DFT results

Task: estimate the r2SCAN+rVV10 result for the band of the O-H stretch of OH bonded to Si (one mode per cell) at the reacting site after the step O-HfCl3* + glycol → O-HfCl2(OCH2CH2OH)* + HCl (earlier: HfCl4 binds at O-H and loses Cl as HCl) on hydroxylated α-cristobalite SiO₂(101) (single silanols, 4.9 OH/nm²) (A_cell = 1.6 nm²) (remark: not checked against measurements; the product may have lower forms).
Answer: infrared intensity (per cell, field normal to the surface) 6.7 km/mol

Q: What does HSE06 on r2SCAN+rVV10 geometries give for tetragonal P42/nmc HfO₂ with Ce substituting 12.5% of the cations (epitaxial constraint: polar phase (001), biaxial strain +2%, orientation of lowest energy for this phase, 1 SQS, Hf₂₈Ce₄O₆₄) (remark: the same calculation in r2SCAN+rVV10 missed its lab check; the tetragonal cell is distorted, and is tetragonal only on average)?
A: The energy relative to the polar Pca21 film is -15.6 meV per formula unit.

Task: estimate the r²SCAN result for an In atom (bonded to 5 O and 1 H; to 5 O without the defect; 2.00 Å from the defect) at an O vacancy with one H 5.5 Å away (charge +1; as H on metal; the missing O was bonded to 1 In and 2 Ga; the metals nearest to the vacant site are Ga at 1.8 Å, Ga at 2.1 Å, In at 2.3 Å, Ga at 2.8 Å and Ga at 3.3 Å) in amorphous indium gallium zinc oxide with an atomic ratio of In:Ga:Zn = 2:3:1 (remark: not checked against measurements; a learned potential made the glass; without the cell's charged background, about 0.2 eV higher per unit of positive charge; with the core hole its sign may differ).
Answer: initial-state In 1s binding-energy shift (relative to its element's mean in the defect-free film) 0.43 eV and initial-state In 1s binding-energy shift (relative to the same atom without the defect) 0.12 eV

Q: What does optB86b-vdW on r2SCAN geometries give for In migration by the vacancy mechanism in NbC (Fm-3m) (on C's site, paired with a vacancy of C, rich limits set by the pure elements or spontaneous vacancies, ignoring other compounds) (remark: the same calculation in r2SCAN missed its lab check; diffusion in real samples may be far faster)?
A: The activation energy of diffusion with equilibrium vacancies (Nb-rich) is 2.86 eV and the activation energy of diffusion with equilibrium vacancies (C-rich) is 2.99 eV.

Task: estimate the transition-state theory with Eckart tunneling on PW6B95-D3(BJ)//ωB97X-D3(BJ) result for gas-phase abstraction from WO₂Cl₂ by SiCl₃ to form WO₂Cl and SiCl₄ (remark: not checked against measurements; strong spin-orbit coupling is left out).
Answer: log10 of the rate constant in cm³ molecule⁻¹ s⁻¹ (100 °C, high-pressure limit) -17.1, log10 of the rate constant in cm³ molecule⁻¹ s⁻¹ (200 °C, high-pressure limit) -16.7, log10 of the rate constant in cm³ molecule⁻¹ s⁻¹ (300 °C, high-pressure limit) -16.5 and log10 of the rate constant in cm³ molecule⁻¹ s⁻¹ (400 °C, high-pressure limit) -16.3

Task: estimate the RPBE on rescaled r2SCAN geometries result for a pair of substitutional molybdenum (replacing ruthenium) and interstitial oxygen atoms in Ru (elemental ruthenium) (P6₃/mmc, hexagonal) (periodic simulation cell of 96 sites) (remark: not checked against measurements).
Answer: binding energy (of the most stable configuration found, positive if they attract) 0.467 eV

Task: estimate the GGA-PBEsol result for the band of the Al-O stretch of O bonded to Al, C and two Mo (mixed with the rock of CH3 bonded to C; skeletal bend at Mo bonded to Al, 10 Mo and O; the lower in wavenumber of 2 such; one mode per cell) at the reacting site after the step AlMe2(OiPr) → AlMe(OiPr)* + Me* on clean (110) surface of molybdenum (A_cell = 1.1 nm²) (remark: such values missed their lab check in r2SCAN+rVV10; the product may have lower forms).
Answer: harmonic wavenumber 411 cm-1

Task: estimate the HSE result for a C–Ge defect pair (C_{Al}–Ge_{Al}) in α-aluminum(III) oxide (R3̄c, rhombohedral) (lowest formation energy configuration for each q) (remark: the supercell may bias an open shell's anisotropy; not checked against measurements).
Answer: slope of the formation energy with tensile biaxial strain in the (001) plane (charge +1, Fermi level at the valence band top) 210 meV/% and slope of the formation energy with tensile strain under uniaxial stress along [100] (charge +1, Fermi level at the valence band top) 74 meV/%

Q: What does r2SCAN+rVV10 on rev-vdW-DF2 geometries give for an ordered monolayer of the phosphonic acid C12H24F3O3P (R-PO(OH)2 → RPO3H* + H*, R = 12,12,12-trifluorododecyl, H* on a surface anion) on bare GaN(10-10) (4.06 molecules per nm², 2 per cell) (remark: not checked against measurements; protons moved, so the layer isn't quite the equation's product)?
A: The reaction energy per molecule (from the uncoated surface and the gas, negative if favourable) is -5.54 eV.

Q: What does LAK on r2SCAN geometries give for an O atom (bonded to 1 Ga and 3 Zn; 3.17 Å from the defect) at an O vacancy (charge +2; the missing O was bonded to 2 Ga and 1 Zn; nearest metals Zn at 1.8 Å, Ga at 2.1 Å, Ga at 2.6 Å, Zn at 3.0 Å and Ga at 3.3 Å) in amorphous Ga-Zn mixed oxide with a molar Ga-to-Zn ratio of 2:1 (remark: such values missed their lab check; a learned potential made the glass; the sign means little, as η is near 1)?
A: The quadrupole coupling C_Q of ¹⁷O is 3.38 MHz.

Task: estimate the r2SCAN-D4/SMD//B3LYP-D4 result for Si-Si oxidation in the Si(OH)₃-SiH₂SiH₃ silicon cluster model by H₂O₂(aq) (extra explicit H2O: 3, etchant: 1 mol/L, reaction type: multistep oxidation) (remark: this method missed its lab check).
Answer: Gibbs energy barrier at 25 °C (largest rise from the reactants or any minimum reached first) 54.7 kJ/mol and log10 of the Eyring rate per bond in s⁻¹ (25 °C, 1 mol/L of etchant) 3.2

Task: estimate the PBEsol on HSE06 geometries result for substitutional Cr on the Ga site (Cr_{Ga}) in zinc-blende gallium monoarsenide (charge 0, spin 3/2, about C3v symmetry, nucleus: Cr with 4 As at 2.46 to 2.47 Å, part of the defect and with the most spin) (remark: transition-metal guests' couplings missed their lab check; the orbital term is left out, and may be large).
Answer: isotropic ⁵³Cr hyperfine coupling a 12.2 MHz and axial ⁵³Cr hyperfine coupling b (A∥ = a + 2b) -3.49 MHz

Task: estimate the r2SCAN+rVV10 result for monolayer NbOI₂ in the NbOI₂-type structure (+4% uniaxial strain, metal-oxygen chain axis, other axis fixed, relaxed from polar start) (remark: not checked against measurements).
Answer: lattice constant along the metal-oxygen chain axis 4.050 Å, lattice constant along the halogen-bridged axis 7.511 Å, thickness between its outer atomic planes 4.57 Å, metal dimerization (long minus short metal-metal distance across the halogen bridges) 1.260 Å, in-plane 2D polarization 210 pC/m and effective charge of a metal atom over its polar displacement 8.2 e

Q: What does HSE06 on r2SCAN geometries give for a Zn atom (bonded to 4 O and 1 H; to 4 O without the defect; 2.16 Å from the defect) at interstitial H (charge -1; as H on metal; nearest metals Zn at 1.6 Å, Zn at 1.9 Å, In at 2.0 Å, Zn at 2.2 Å and In at 3.4 Å) in amorphous indium gallium zinc oxide with an atomic ratio of In:Ga:Zn = 5:1:6 (remark: such values missed their lab check; a learned potential made the glass; usually not the lowest form at this charge)?
A: The quadrupole coupling C_Q of ⁶⁷Zn is -9.2 MHz.

Task: estimate the transition-state theory on r2SCAN+rVV10 result for one N2 molecule in GeSe (amorphous) (at one cell's bottleneck, in a ring of 8 Ge and 7 Se atoms, centred 2.31 Å from the nearest atom of the undisturbed glass, closest contact N to Ge 2.74 Å) (remark: not checked against measurements; a learned potential made the glass; bonds of the glass change; a lower path may be missing; uncertain by an order of magnitude or more; a real film may be far more permeable).
Answer: log10 of the permeability in mol/(m s Pa) (that cell's, dilute gas, 25 °C) -47.4, log10 of the permeability in mol/(m s Pa) (that cell's, dilute gas, 200 °C) -35.5 and log10 of the permeability in mol/(m s Pa) (that cell's, dilute gas, 400 °C) -29.4

Q: What does PBEsol on HSE06 geometries give for substitutional Zn on the Y site (Zn_{Y}) in cubic yttrium sesquioxide (Ia3̄, cubic) (charge +2, spin 3/2, on the Y site with 6 O at a mean 2.28 Å, about C3 symmetry, nucleus: O with 3 Y at 2.30 to 2.39 Å, with the most spin, mean of 3 alike) (remark: a lower, rearranged state exists; the ground state is unsure)?
A: The isotropic ¹⁷O hyperfine coupling a is -6.80 MHz, the axial ¹⁷O hyperfine coupling b (A∥ = a + 2b) is -28.5 MHz, the quadrupole coupling eQVzz/h of ¹⁷O is -10.4 MHz and the net spin on the atom (in its Voronoi cell) is 0.597 electrons.

Q: What does r2SCAN+rVV10 give for wurtzite GaN with Mg on 8.33% of the cation sites and Si on 8.33% of the cation sites ((0001) film at -2% biaxial strain, one quasi-random Ga40Mg4Si4N48 cell, uniform polarization reversal through the layered hexagonal structure) (remark: this method missed its lab check; real films switch at far lower fields)?
A: The intrinsic coercive field from the path's steepest slope (forward) is 51.2 MV/cm and the intrinsic coercive field from the path's steepest slope (backward) is 51.7 MV/cm.

Q: What does r2SCAN + Kubo-Greenwood on PBEsol geometries give for randomly placed Sn atoms on Si sites in TiSi2 (Fddd) (11.9 per 100 lattice sites, or 18% of the Si sites, atoms at rest, averaged over directions) (remark: over 15% unsure, as the sampled cells differ)?
A: The residual resistivity is 20.1 μΩ cm and the residual resistivity per defect concentration is 1.7 μΩ cm per % of sites.

Q: What does harmonic transition-state theory on rev-vdW-DF2 give for chd* → cyclo[CH₂CHCHCHCHCH]* + H* on Rh(111) with 3.0 CH₂CHCH₂ nm⁻² preadsorbed (1.01 nm² cell, chd: 1,3-cyclohexadiene) (remark: this method missed its lab check on clean surfaces' barriers; the layer rearranges into a higher form than its reference, and a lower one may exist; the barrier may be too high, as the path starts above the reactants' lowest state; may be too fast, as any rise to the separated fragments isn't counted)?
A: The log10 of the forward rate constant in s⁻¹ (200 °C) is 10.8, the log10 of the forward rate constant in s⁻¹ (300 °C) is 11.2 and the log10 of the forward rate constant in s⁻¹ (400 °C) is 11.5.

Task: estimate the r²SCAN result for Ba-doped polar orthorhombic Hf₀.₅Zr₀.₅O₂ (Pca2₁) with Ba on 3.12% of cation sites and charge-compensating vacancies on 1.56% of O sites (biaxially strained (0%) (111) film, single Zr₁₆Hf₁₅BaO₆₃ SQS, coherent polarization reversal, O-crossing path through Pbcm (cation planes traversed)) (remark: the same calculation in r2SCAN+rVV10 missed its lab check; real films switch at far lower fields).
Answer: intrinsic coercive field from the path's steepest slope (forward) 17.8 MV/cm and intrinsic coercive field from the path's steepest slope (backward) 16.7 MV/cm

Q: What does RPBE on r2SCAN+rVV10 geometries give for one Ta atom on free-standing monolayer 1H-MoS2 with two S vacancies, one in each face and as close as they can be, at 4% biaxial tension (remark: not checked against measurements; leaving the opening costs more)?
A: The barrier to pass through the sheet from where it lands is 1.96 eV.

Task: estimate the PBE0-D3(BJ) on r2SCAN+rVV10 geometries result for the reaction Ta-N + CH3OH → Ta-OCH3 + H-N of one molecule with one Ta-N bond in amorphous Ta3N5 (lowest found in a search over such bonds) (remark: barely checked against measurements; a learned potential made the glass; probably about 0.2 eV too low, to judge by coupled cluster on molecules; the search is unsure in glasses with a metal; the molecule may have easier ways to react; the attacked bond doesn't fully break).
Answer: transition-state energy (relative to the free gas and the empty glass) 0.86 eV

Task: estimate the HSE result for a Ga–Ga defect pair (Ga_{Ge}–Ga_{Ge}) in rutile germanium(IV) oxide (P4₂/mnm, tetragonal) (lowest formation energy configuration for each q) (remark: the pair may not be bound; not checked against measurements).
Answer: transition level above valence band (-1/-2) 0.79 eV, pressure coefficient of the transition level's height above the valence band (-1/-2) 3 meV/GPa and pressure coefficient of the transition level's depth below the conduction band (-1/-2) 50 meV/GPa

Task: estimate the PBEsol on r2SCAN geometries result for Ge migration by the vacancy mechanism in TiTaN2 (I41/amd) (an ordered alloy, on N's site, paired with a vacancy of N) (remark: the same calculation in r2SCAN missed its lab check).
Answer: activation energy of diffusion at a fixed vacancy concentration 2.09 eV

Q: What does r2SCAN on r2SCAN+rVV10 geometries give for a Si atom (in SiH3; bonded to 3 H, and to Si of the surface) of reacted Si2H6 (split into SiH3 (on Si) and ClH3Si (with Cl from the slab, with no bond to the surface)) on fully Cl-covered Si(111) (one terminal Cl per top Si) (surface concentration Γ = 0.87 nm⁻²) (remark: other products may be lower)?
A: The Bader charge of Si (ground state) is 2.15 e, the Bader charge of Si (with the core hole, counting its charge) is 0.88 e and the adsorbate's gain of Bader electrons with the core hole (which overstates the charge transfer) is 1.02.

Q: What does TASK on r2SCAN geometries give for AlSb (F-43m) with Cd on 1.56% of the Al sites (2.7×10²⁰ cm⁻³) (periodic array of neutral dopants, at the undoped r2SCAN+rVV10 lattice, no spin-orbit coupling) (remark: not checked against measurements)?
A: The number of free holes per dopant is 1.

Task: estimate the DD-PBE0 on HSE06 geometries result for substitutional Mg on the Si site complexed with substitutional vanadium on the Si site in 4H-carborundum (4H polytype, charge +1, spin 1, on the hexagonal site of Si and the quasi-cubic site of Si, about Cs symmetry, nucleus: Si with 4 C at 1.86 to 1.89 Å, 1.86 Å from the atom with the most spin, mean of 2 alike) (remark: the isotropic part lacks core polarization).
Answer: isotropic ²⁹Si hyperfine coupling a 10.1 MHz and axial ²⁹Si hyperfine coupling b (A∥ = a + 2b) -0.67 MHz

Task: estimate the r2SCAN with a full core hole result for an O atom (neighbours In at 2.09 Å (which has 6 O), In at 2.13 Å (6 O), In at 2.28 Å (6 O), Zn at 2.32 Å (4 O)) in amorphous indium gallium zinc oxide with an atomic ratio of In:Ga:Zn = 2:1:3 (defect-free quenched configuration #6, spectral broadening 1 eV, measured ZnO peak used as the energy calibration standard) (remark: such values missed their lab check; a learned potential made the glass).
Answer: onset of the O K-edge absorption (where the cross-section reaches 0.25 Mb) 531.38 eV, centroid of the O K-edge absorption (over 528 to 548 eV) 537.99 eV, peak energy of the O K-edge absorption (1st of 2 peaks) 533.2 eV and peak energy of the O K-edge absorption (2nd of 2 peaks) 537.9 eV

Task: estimate the collision-limit rate theory on ωB97M-V//ωB97X-D3(BJ) result for the gas-phase reaction Al(CH3CH(CH3)O)(CH3)2 + Si(NH2)(OSiH3)3 → Al(NHSi(OSiH3)3)(CH3)2 + CH3CH(CH3)OH (second reactant: a molecular model of an amino group on oxide; surface modeled: silicon oxynitride) (remark: not checked against measurements; no saddle was found, and the real rate may be far lower; the pair has a much lower bound form, so the molecule may stay on the site instead; the new group bends back onto the metal, which a surface may not allow; the path was sought to a higher form of the product, so it may be slower).
Answer: log10 of an upper bound on the rate constant in cm³ molecule⁻¹ s⁻¹ (100 °C, high-pressure limit) -13.7, log10 of an upper bound on the rate constant in cm³ molecule⁻¹ s⁻¹ (200 °C, high-pressure limit) -13.1, log10 of an upper bound on the rate constant in cm³ molecule⁻¹ s⁻¹ (300 °C, high-pressure limit) -12.7 and log10 of an upper bound on the rate constant in cm³ molecule⁻¹ s⁻¹ (400 °C, high-pressure limit) -12.4

Task: estimate the GGA-PBEsol result for perovskite SrZrO₃ with 1 Y substituting for Zr and 1 H interstitial per 8 formula units (stress-free P1 cell, most stable ordering found, pseudocubic frame with a ≤ b ≤ c) (remark: not checked against measurements).
Answer: lattice constant a 4.082 Å, lattice constant b 4.110 Å, lattice constant c 4.148 Å, volume per formula unit 69.59 Å³, mean bond angle at the anions that join octahedra 153.1 degrees and largest deviation of a cell angle from 90° 0.7 degrees

Task: estimate the r²SCAN result for cleavage on the (111) plane of AlP (F-43m) (cut between atomic planes 2.37 Å apart, with Al outermost on one side and P on the other) (remark: may depend on the slab's thickness).
Answer: largest atomic magnetic moment (rigidly separated, far apart) 0.16 μB

Q: What does r2SCAN+rVV10//rev-vdW-DF2 give for IrCl₃ adsorbed on Ir(111) already carrying 7.8 CO adsorbates per square nanometre (lateral cell area: 1.03 nm²) (remark: the same calculation in rev-vdW-DF2 missed its lab check on clean surfaces; the layer rearranges into a higher form than its reference, and a lower one may exist)?
A: The adsorption energy (negative if bound) is -3.80 eV.